Simulation summary

compound, symmetry, case, theory, remark, result
trigonal Sn4VS10, "P-3m1, trigonal", -, rMS-RPBEl, -, density of states within about 0.4 eV of the Fermi level 0.189 states/eV per atom; spin polarisation near the Fermi level 86.82 %; largest spin moment on one atom 1.474 μB
monoclinic Ni3PtFe2Mn2, "C2/m, monoclinic", -, HSE, -, density of states within about 0.4 eV of the Fermi level 0.305 states/eV per atom; spin polarisation near the Fermi level -27.46 %; largest spin moment on one atom 4.091 μB
Hf2TiVO8, Imm2, -, SOGGA, doubtful, density of states within about 0.4 eV of the Fermi level 0.295 states/eV per atom
rhombohedral B2Al5As4Bi3, "R3m, rhombohedral", lattice fixed to that of B2Al5As4Sb3, r²SCAN, -, density of states within about 0.4 eV of the Fermi level 0.112 states/eV per atom